| compound | symmetry | case | functional | strain energy per atom [meV/atom] | tension-positive uniaxial stress [GPa] |
|---|---|---|---|---|---|
| Sn3CGe2 | P-4m2 | +1.5% uniaxial strain along [001] | PET-OMAD-S (machine-learned potential) | 1.049 | 0.955 |
| TiMo₂Si₃Ge₃ | C2 | -1.2% uniaxial strain along [010] | PET-OMAD-S (machine-learned potential) | 1.798 | -3.449 |